Computed values

Q: What does RPBE on rescaled r2SCAN geometries give for an isolated 1.96 nm thick (0001) slab of trigonal ditantalum nitride (No. 164) ([11-20] transport at 300 K, 12 atomic layers, two Ta-terminated surfaces with an as-cut outer Ta–N interlayer distance of 1.26 Å) (remark: not checked against measurements)?
A: The ballistic conductance per unit width G/W is 15.3 G₀/nm, the area-normalized ballistic conductance is 0.600 ×10¹⁵ S/m², the ballistic conductance per area normalized to the bulk value is 0.883 and the conductivity normalised by its bulk value at the same constant τ is 0.625.